Calculated properties

Task: estimate the r2SCAN molecular dynamics result for a recoiling As atom in InGaAs2 (CuAu-ordered zinc blende structure, bonded to 2 Ga and 2 In, 144-atom cell at 0 K, kicked along [1 -0.03 0.14], 47° from pointing at a bonded neighbour, on a line that passes 1.8 Å from the Ga atom 4.5 Å ahead, one trajectory after a recoil of 11.9 eV).
Answer: potential energy over the perfect crystal's (at 61.21 fs) 7.07 eV, potential energy over the perfect crystal's (at 93.88 fs) 8.86 eV, potential energy over the perfect crystal's (at 138.45 fs) 9.02 eV, potential energy over the perfect crystal's (at 205.95 fs) 9.31 eV, potential energy over the perfect crystal's (at 303.45 fs) 8.47 eV and potential energy over the perfect crystal's (at 453.45 fs) 8.10 eV